Computed values

Ba$_{2}$BiSb$_{3}$O$_{8}$ (Cm) by rSCAN (remark: doubtful) → hole conductivity effective mass (directional harmonic mean) 1.726 m_e
Sr4GeSeBr2 (P2/m) by TASK (remark: doubtful) → m$_{e}$* 0.45 m_e
MgCdHg$_{4}$S$_{6}$ (Cm), +0.8% axial strain in the [100] direction by PBEsol → volume 24.9 Å³/atom
TaPt2S2Se4 (P3m1), -1% uniaxial strain along [11-20] by LDA → density of states within about 0.2 eV of the Fermi energy 0.277 states/eV per atom
K$_{2}$Se$_{5}$ (C2/m) by MS2 (remark: doubtful: it includes the strain energy of another functional's geometry) → heat of formation -0.65 eV/atom
ordered Sn$_{0.1}$Si$_{0.4}$Ge$_{0.5}$ (Imm2) by PBEsol → volume 22.6 Å³/atom
BaSrPt$_{2}$Al$_{3}$ (Cm) by PET-OMat-S (machine-learned potential) → volume 23.5 Å³/atom
YLu$_{2}$Sc$_{3}$Pd$_{6}$ (Immm), under uniaxial strain of +1% in the [001] direction, other dimensions fixed by r2SCAN → mean nearest-neighbour distance 2.897 Å, shortest Y–neighbor distance in the first coordination shell 2.952 Å, maximum distance from Y to its first-shell neighbors 2.981 Å